Calculated properties

* trigonal WNbSSe<sub>3</sub> (space group P3m1): r2SCAN+D3(BJ) unit-cell edge length a 3.347 Å, c-axis length 12.75 Å
* trigonal InSc<sub>5</sub>N<sub>6</sub> (space group P-3m1), Si-on-In substitution, site fraction 1/4: LDA unit-cell edge length a 3.145 Å, c-axis length 15.30 Å, average bond length at the dopant site (6 nearest neighbors) 2.025 Å, ΔV<sub>atom</sub>/V<sub>atom</sub> -1.999 %
* D019 MoRh3 (space group P63/mmc): PBE unit-cell edge length a 5.498 Å, c-axis length 4.367 Å, density 11.76 g/cm3, avg. NN distance r<sub>NN</sub> 2.698 Å, minimum interatomic distance 2.698 Å; vs observed: a = 5.456, c = 4.35 Å (ε, MgCd3 type)
* CdCr2S4 (space group I41/amd), Ga substituting for Cd, 1 in 4: PBE unit-cell edge length a 7.246 Å, c-axis length 10.25 Å, average bond length at the dopant site (4 nearest neighbors) 2.394 Å, ΔV<sub>atom</sub>/V<sub>atom</sub> -1.885 %
* boehmite (HAlO<sub>2</sub>) (space group Cmc2<sub>1</sub>), Si-on-Al substitution, doped with 12.5% silicon and biaxially strained by +0.8% in the (010) plane: PBE+D3(BJ) unit-cell edge length a 2.898 Å, lattice parameter b 12.29 Å, c-axis length 3.750 Å, average bond length at the dopant site (6 nearest neighbors) 1.844 Å, ΔV<sub>atom</sub>/V<sub>atom</sub> 3.119 %
* monoclinic W<sub>2</sub>ZnCdO<sub>8</sub> (space group P2), F-on-O substitution (site 2 of 4), F doping level: 6.25%: PBEsol unit-cell edge length a 4.839 Å, lattice parameter b 5.833 Å, c-axis length 5.078 Å, average bond length at the dopant site (4 nearest neighbors) 2.273 Å, ΔV<sub>atom</sub>/V<sub>atom</sub> 1.271 %
* WMoSTe3 (space group P3m1), Bi substituting for Mo, 1 in 4: rVV10 unit-cell edge length a 3.497 Å, c-axis length 14.39 Å, average bond length at the dopant site (6 nearest neighbors) 3.083 Å, ΔV<sub>atom</sub>/V<sub>atom</sub> 5.485 %
* monoclinic Al<sub>2</sub>Ga<sub>2</sub>Sr (space group C2/m), La-on-Sr substitution, La doping level: 16.7%: PBEsol unit-cell edge length a 11.71 Å, lattice parameter b 4.429 Å, c-axis length 8.754 Å, average bond length at the dopant site (16 nearest neighbors) 3.412 Å, ΔV<sub>atom</sub>/V<sub>atom</sub> -0.811 %
* 4H-SiC (space group P63mc), N substituting for C (site 1 of 2), 1 in 16: PBEsol unit-cell edge length a 3.078 Å, c-axis length 10.04 Å, average bond length at the dopant site (4 nearest neighbors) 1.915 Å, ΔV<sub>atom</sub>/V<sub>atom</sub> -0.568 %
* NiSnO2Cl2 (space group Pmm2): rev-vdW-DF2 unit-cell edge length a 3.387 Å, lattice parameter b 4.021 Å, c-axis length 7.597 Å, density 4.499 g/cm3, avg. NN distance r<sub>NN</sub> 2.185 Å, average spacing between neighboring layers 7.597 Å
* monoclinic ordered In<sub>0.5</sub>Al<sub>0.5</sub>N (space group Cm): PBEsol unit-cell edge length a 12.18 Å, lattice parameter b 3.303 Å, c-axis length 7.919 Å
* ZnSnO3 (space group C2/m): PBEsol unit-cell edge length a 11.13 Å, lattice parameter b 3.219 Å, c-axis length 8.184 Å, density 5.709 g/cm3, avg. NN distance r<sub>NN</sub> 1.982 Å, conventional unit-cell parameter β 112.9 deg